Computed values

With transition-state theory on rev-vdW-DF2//r2SCAN+rVV10, we obtain for bis(cyclopentadienyl)dimethylhafnium adsorbed on a full inhibitor layer of butylphosphonic acid (bound by BuPO3H2 + OH* → PC4H10O3* + H2O; 3.4 per nm²) on amorphous SiO2 with 4.1 OH per nm² (1.45 nm² cell) (remark: not checked against measurements; one patch of a glass that a learned potential made; the slab has a lower form; with estimated vibrations) an Arrhenius activation energy for molecular desorption (250 °C) of 0.55 eV, a lg(k_des/s⁻¹), molecular desorption, T = 150 °C of 11.2 and a lg(k_des/s⁻¹), molecular desorption, T = 250 °C of 12.5. With r2SCAN+rVV10, we obtain for a C atom (in C4H12NSi; bonded to 3 H and Si; one of 2 alike) of reacted SiMe2(NMe2)2 (split into C4H12NSi (on Al and N) and C2H6N (on Al)) on bare AlN(10-10) (coverage 1.08 per nm²) (remark: other products may be lower) a d(C–H) of 1.09 angstrom, a d(C–Si) of 1.86 angstrom and a vertical offset Δz from the highest non-H atom of the pre-adsorption surface of 2.8 angstrom.